Calculated properties

compound, symmetry, case, theory, remark, calculated Eg [eV], expt.
CoPt3Cu2, Pmm2, "(110) surface, 4.3 Å film", DFT-PBEsol, -, 0.0, -
Ba2MgF6, P-3m1, -, HSE12+SOC, -, 10.1, -
trigonal GeTe, "P3m1, No. 156", "2D slab, 3 layers thick", rVV10, doubtful: the gap is so narrow that the bands may be crossed or inverted, 0.1, bulk GeTe (amorphous): optical gap 0.7 eV (amorphous)
monoclinic In2Ga2Al3N7, "Cm, No. 8", -, DFT-HSE06, -, 2.6, -
triclinic InGaB2As4, "P1, No. 1", "(010) surface, 7.4-Å-thick slab", HISS, -, 1.3, -
cubic Co3AgAl4, "Im-3m, No. 229", -, r2SCAN-L, -, 0.0, -
tetragonal InGa2AlP4, "P-42m, No. 111", -, TPSS, -, 1.6, -
cubic WAl, "Fd-3m, No. 227", "(001) surface, 10.9-Å-thick slab", DFT-PBEsol, -, 0.0, -
orthorhombic Ca2AlSi, "Amm2, No. 38", -, PBEsol+D3, -, 0.0, -
tetragonal YbHCl, "P4/nmm, No. 129", -, RS-DDH, 4f levels left out, 5.6, -
tetragonal Tl2ZnSiTe4, "I-42m, No. 121", "(100) surface, 16.7-Å-thick slab", DFT-HSE06, -, 1.2, -
tetragonal TiCo4Ge6, "I-42m, No. 121", -, HISS, -, 0.0, -